First-principles data

a-HfO2 (6.7 OH/nm²), reaction O-H* + Hf(NMe2)4 → O-Hf(NMe2)3* + HNMe2 (Hf(NMe2)4 = tetrakis(dimethylamido)hafnium) at a full inhibitor layer of butylphosphonic acid (bound by BuPO3H2 + OH* → PC4H10O3* + H2O; 3.3 per nm²), less one molecule per cell,, 1.19 nm² cell, gas at 10 Pa
functional: transition-state theory on ωB97M-V//r2SCAN+rVV10
remark: not checked against measurements; one patch of a glass that a learned potential made; other bonds change too; with estimated vibrations
decadic logarithm of the reverse reaction rate constant, k in s⁻¹, at 250 °C: -4.9

H-covered GaN(000-1) surface, reaction Ga(CH3)3(g) + H* → Ga(CH3)2* + CH4(g) (exchange with a surface group; the molecule's C atom bonds to the surface group's H atom, and the rest of the molecule stays on the surface) at a surface N atom, H on three top atoms in four, 1.05 nm² cell
functional: transition-state theory on HSE06-D3(BJ)//r2SCAN+rVV10
remark: not checked against measurements
log10 of the gas-surface reaction rate in s⁻¹ per free site at a reactant gas pressure of 1 Torr and 700 °C: 2.0
log10 of the gas-surface reaction rate in s⁻¹ per free site at a reactant gas pressure of 1 Torr and 900 °C: 1.7
log10 of the gas-surface reaction rate in s⁻¹ per free site at a reactant gas pressure of 1 Torr and 1100 °C: 1.6
log₁₀ of the first-order rate constant for reaction from the adsorbed state, in s⁻¹, at 700 °C: 6.5
log₁₀ of the first-order rate constant for reaction from the adsorbed state, in s⁻¹, at 900 °C: 7.8
log₁₀ of the first-order rate constant for reaction from the adsorbed state, in s⁻¹, at 1100 °C: 8.7

gas-phase dissociative electron attachment e⁻ + Ta(NtBu) → Ta⁻ + NtBu
functional: CCSD(T)//ωB97X-D3(BJ)
remark: not checked against measurements; an atom's spin-orbit lowering may be too small
thermochemical threshold at 0 K: 5.94 eV

adsorbed BH2OC(CF3)(CHC(CF3)(O)) on Rh(211)
functional: RPBE//rev-vdW-DF2
remark: the same calculation in rev-vdW-DF2 missed its lab check on binding energies
harmonic-oscillator adsorption free energy at 10 Pa, 200 °C: 0.70 eV
harmonic-oscillator adsorption free energy at 10 Pa, 300 °C: 1.00 eV
harmonic-oscillator adsorption free energy at 10 Pa, 400 °C: 1.29 eV

AlN(0001), with NH2 on three in four of the top Al atoms and NH3 on the rest, reaction Mo(CO)6 → Mo(CO)5* + CO, 1.00 nm² cell
functional: r2SCAN+rVV10
remark: the polar slab has an unscreened field
Bader atomic charge of the N atom taking part in the reaction, at the transition state: -1.54 e
Bader atomic charge of the Mo atom taking part in the reaction, at the transition state: 1.40 e
Bader atomic charge of the C atom taking part in the reaction, at the transition state: 1.15 e

iridium (Fm-3m, #225), freestanding (110) thin film (t = 1.09 nm), 8 atomic layers, with 9.5 Cl atoms/nm² adsorbed in an ordered layer on the top face
functional: RPBE on rescaled r2SCAN geometries
remark: not checked against measurements; the adsorbed atoms are so close that they probably repel and overlap
surface binding energy per adsorbed Cl atom with respect to ½ Cl2 (negative if favourable, not ZPE-corrected): -1.24 eV

acetic acid adsorbed on bare wurtzite ZnO(10-10), coverage 0.75 per nm², reacted: split into C2H3O2 (on Zn) and H (on O), 1 O-H bond opened
functional: RPBE-D3//r2SCAN+rVV10
remark: not checked against measurements
reactive adsorption energy relative to the gas-phase molecule (negative = exothermic): -2.09 eV

Al3O3N glass, reaction Al-N + H2O → Al-OH + H-N of one molecule with one Al-N bond, mean over 3 typical bonds
functional: PBE0-D3(BJ) on r2SCAN+rVV10 geometries
remark: the same calculation in r2SCAN+rVV10 missed its lab check on reaction energies; a learned potential made the glass; the search is unsure in glasses with a metal; many such bonds gave no path; at some sites the attacked bond doesn't fully break
energy change on reaction, starting from the free gas and the gas-free glass (negative when favoured): 0.38 eV

PdSi (Pnma), interstitial C
functional: RPBE
remark: not checked against measurements
relative formation energy of C (most stable site = 0) under extreme Pd-rich conditions, at which a native defect forms at no energy cost: 0.03 eV
relative formation energy of C (most stable site = 0) under extreme Si-rich conditions, at which a native defect forms at no energy cost: 1.38 eV
ΔE_f relative to the most stable C site (midpoint chemical potentials): 0.70 eV

amorphous SiO2 surface with Si-CH3 species at an areal density of 4.1 nm⁻², C atom (in C5H8O2; bonded to 3 H and C; one of 2 alike) of reacted acetylacetone (enol) (turned into C6H11O2 (with CH3 from the slab, on Si)), coverage 0.69 per nm²
functional: PBEsol ΔSCF on r2SCAN+rVV10 geometries
remark: not checked against measurements; one small patch, and a learned potential made the glass; other products may be lower
C 1s BE shift from Hacac vapor (reference atom: C bonded to 3 H and C, heavy-neighbor distance 1.50 Å): -1.07 eV

wurtzite-type Ga0.75Sc0.25N with boron substituted on 16.7% of the cation sites, stress-free, one quasi-random Ga28Sc12B8N48 cell, uniform polarization reversal through the layered hexagonal structure
functional: HSE06 on r2SCAN+rVV10 geometries
calculated band-gap energy (at the transition state): 3.01 eV

wurtzite-type GaN with yttrium substituted on 33.3% of the cation sites, (0001) film at -1% biaxial strain, one quasi-random Ga32Y16N48 cell, single domain
functional: PBEsol
remark: the same calculation in r2SCAN+rVV10 missed its lab check
d33,f (clamped film, out-of-plane): 7.61 pm/V

Ru (P63/mmc), W on Ru's site at the I2 stacking fault on (0001)
functional: RPBE on r2SCAN geometries
remark: not checked against measurements
E_seg at the site nearest the fault plane, negative for binding: -0.072 eV

an isolated pair of neutral P and Os atoms, lowest electronic state found, head-on collision, by centre-of-mass energy
functional: scalar-relativistic LDA
remark: not checked against measurements; lacks spin-orbit coupling, which matters here
minimum internuclear distance at a collision energy of 1 eV: 1.564 Å
minimum internuclear distance at a collision energy of 3 eV: 1.525 Å
minimum internuclear distance at a collision energy of 10 eV: 1.426 Å
minimum internuclear distance at a collision energy of 30 eV: 1.263 Å
minimum internuclear distance at a collision energy of 100 eV: 1.031 Å
minimum internuclear distance at a collision energy of 300 eV: 0.808 Å

polar orthorhombic HfO2 (space group 29) with a cation-site Ti fraction of 6.25%, (111) film at +1% biaxial strain, one quasi-random Hf30Ti2O64 cell
functional: LDA
remark: not checked against measurements
unit-cell parameter a: 5.197 Å
lattice constant b: 4.975 Å
unit-cell parameter c: 4.995 Å

coincidence interface of Cu(111) with N-terminated WC-type TaN(0001), matched at 4:3 surface cells, rotated by 30°, TaN strained by -0.6% and -0.6%
functional: RPBE
remark: not checked against measurements; an idealized interface
work of separation for cohesive failure in the Cu, leaving its interfacial layer bonded to the other side: 2.45 J m⁻²